First-principles data

When Hg on Al's site in wurtzite AlN (P63mc) (charge +1, spin 1, about Cs symmetry, nucleus: Hg with 4 N at 2.11 to 2.26 Å, part of the defect, 2.26 Å from the atom with the most spin) is calculated with hybrid DFT (HSE06) (remark: the isotropic part lacks core polarization), the smallest principal ¹⁹⁹Hg hyperfine interaction constant by absolute value is -1469 MHz, the Hg-199 hyperfine principal value with the intermediate modulus is -1471 MHz and the largest principal ¹⁹⁹Hg hyperfine interaction constant by absolute value is -1608 MHz.

When a recoiling Sb atom in AlSb (F-43m) (bonded to 4 Al, 144-atom cell at 0 K, kicked about 3° off [-1-1-1], 3° from pointing at a bonded neighbour, on a line that passes 0.1 Å from the Al atom 2.7 Å ahead) is calculated with r²SCAN molecular dynamics, the greatest distance of the primary recoil atom from its original site for an initial kinetic energy of 14.3 eV is 2.67 Å, the greatest distance of the primary recoil atom from its original site for an initial kinetic energy of 17.2 eV is 3.33 Å, the greatest distance of the primary recoil atom from its original site for an initial kinetic energy of 20.6 eV is 3.80 Å, the greatest distance of the primary recoil atom from its original site for an initial kinetic energy of 22.6 eV is 4.00 Å and the greatest distance of the primary recoil atom from its original site for an initial kinetic energy of 24.8 eV is 4.18 Å.

We ran HSE06 on r²SCAN geometries on an In atom (bonded to 5 O at 2.04 to 2.20 Å) in amorphous In-Ga-Zn oxide (In:Ga:Zn = 1:2:1) (defect-free, quenched sample 8) (remark: such values missed their lab check, which had only other elements; a learned potential made the glass) and found that its C_Q (e²qQ/h) of ¹¹⁵In is -307 MHz.

We ran DFT (r2SCAN) on crystalline InGaZnO<sub>4</sub> (R3m) containing 7.7×10²⁰ cm⁻³ of substitutional I on 1.56% of the O positions (Ga and Zn separated into different layers, periodic neutral dopants, 1Ga+3Zn neighbor site, undoped r2SCAN lattice parameters, w/o SOC) (remark: not checked against measurements) and found that its electron Fermi energy (E<sub>F</sub> − E<sub>c</sub>) from the unperturbed host band structure at the same carrier concentration is 1.000 eV and its DOS(E<sub>F</sub>) of the pristine host under equivalent rigid-band electron doping is 1.5e+21 per eV per cm³.

When Ru substituting for Al at the coincidence interface of Al-terminated θ-CuAl2(001) with O-terminated α-quartz SiO2(0001) (one solute atom per 1.08 nm², matched at 3:5 surface cells, rotated by 15°, SiO2 strained by 3.5% and -0.4%) is calculated with RPBE (remark: the same calculation in r2SCAN missed its lab check; an idealized interface, with no sites tried inside the SiO2; the partner has distorted; a lower, rearranged form isn't counted; may depend strongly on the coverage; the conductor would break within itself first; the fracture surfaces are metastable; the bare oxygen-rich face may have a lower form), the free-surface minus interface segregation energy per solute atom (Rice-Wang, negative = embrittling), with the solute on the CuAl<sub>2</sub> fracture surface is 0.38 eV.

We ran hybrid DFT (HSE06) on P substituting for In near the pseudomorphic In<sub>0.5</sub>Ga<sub>0.5</sub>As/InP(001) interface (1.0 Å deep in InP from interface 1, site coordinated by 2 As and 2 P) (remark: one site in one model) and found that its net spin magnetic moment in charge state +1 is 1 μ_B, its d<sub>min</sub> of the P atom (bond to P, q = +1) is 2.279 Å, its IAO charge of the P atom, charge state +1 is 0.23 e and its largest atomic Hirshfeld spin population, on As, charge state +1 is 0.30 μ_B.

We ran DFT (r2SCAN) on substitutional Sc on the Si site at the C core of the Lomer edge dislocation in SiC (F-43m, no. 216) (Burgers vector 1/2⟨110⟩, line along ⟨110⟩, glide plane (001), core structure: 5/7 ring, one defect per 12.3 Å of line) (remark: this method missed its lab check in Si; the crystal between the cell's cores is strongly sheared) and found that its defect–dislocation interaction energy, attraction counted as positive, Fermi energy 0.34 eV above the valence band edge is 2.72 eV and its defect–dislocation interaction energy, attraction counted as positive, Fermi energy 1.66 eV above the valence band edge is 2.72 eV.

When the etch step (*NH)2(*O)Si(OH) + HCl(g) → (*NH)2(*O)SiCl + H2O(g) (HCl replacing OH) on a-Si<sub>2</sub>N<sub>2</sub>O (1.7 NH<sub>2</sub> nm⁻², 3.4 OH nm⁻², 3.4 NH nm⁻²) (attack on the 1.62 Å bond of the Si with pre-reaction bonds to O (1.62, 1.66 Å) and N (1.70, 1.73 Å), in a cell of 1.18 nm²) is calculated with RPBE//r²SCAN+rVV10 (remark: not checked against measurements; a proton is already shared or passed in the adsorbed state; one patch of a glass that a learned potential made; one site of one small amorphous model; the surface is metastable, as it has a lower form), the adsorption energy ΔE<sub>ads</sub> of the unreacted species (more negative = more strongly bound) is -0.32 eV.

When Ti on Hf's site next to a vacancy of Si in HfSiO4 (I41/amd) (in its lowest form at each charge) is calculated with hybrid DFT (HSE06) (remark: the supercell may bias an open shell's anisotropy; not checked against measurements), the strain derivative of the defect formation energy, dE_f/dε, for biaxial tension in the (001) plane, q = -3, E<sub>F</sub> at the VBM is -61 meV/%, the rate of change of the formation energy with uniaxial-stress tensile strain along [100], q = -3, Fermi energy at the valence band edge, lowest value over orientations is -32 meV/% and the max ∂E<sub>form</sub>/∂ε for [100] uniaxial stress, tension positive, maximum taken over orientations, charge state q = -3, ε<sub>F</sub> = VBM is -26 meV/%.

When one N2 molecule in Al<sub>3</sub>O<sub>3</sub>N glass (at one cell's bottleneck, in a ring of 5 Al, 2 N and 3 O atoms, centred 2.01 Å from the nearest atom of the undisturbed glass, closest contact N to O 2.15 Å) is calculated with r²SCAN+rVV10 (remark: a learned potential made the glass; bonds of the glass change; for the intact gas, which may also react with the glass; the gas is partly an ion, which semilocal DFT favours; a lower path may be missing), the distance covered in the barrier-crossing hop is 2.8 Å, the maximum displacement of any glass atom between the initial and final states of the hop is 0.9 Å, the activation energy for that single hop out of the shallower well (coarser computational settings) is 0.22 eV and the single-hop migration barrier from the deeper site (coarser settings) is 1.89 eV.

When hydrogen interstitial (H_i) in a-In-Sn-Zn-O with In:Sn:Zn = 4:1:1 (over 18 sampled electron-trap-capable sites, E<sub>C</sub> − E<sub>F</sub> = 0 eV) is calculated with DFT (r2SCAN) (remark: a learned potential made the glass; not checked against measurements), the fraction of sites where charge state +1 has the lowest formation energy is 100 %.

We ran RPBE//r²SCAN+rVV10 on the etch step (*Ge)GeF3 + HF(g) → *GeH + GeF4(g) (HF breaking the last Ge-Ge back bond; once the site has reacted with 2 F2) on Ge(100)-(2×1):F with one F per dimer atom (1.28 nm² supercell) (remark: r2SCAN+rVV10 missed its lab check on barriers; may include the relief of strain in an etched pit; other bonds change too) and found that its reverse barrier from the adsorbed products is 1.90 eV.